DFT results

| crystal | symmetry | method | largest site-resolved magnetic moment [μ_B] | saturation magnetization [T] | magnitude of the spin polarization at the Fermi level [%] | energy of the lowest non-ferromagnetic order relative to the ferromagnetic state [meV per magnetic atom] |
|---|---|---|---|---|---|---|
| AlFePd₂ | I4/mmm | DFT-r2SCAN | 3.25 | 0.00 | 0.0 | -20 |
| Be₂Fe₂Y | I4/mmm | DFT-r2SCAN | 2.41 | 0.64 | 32 | 19 |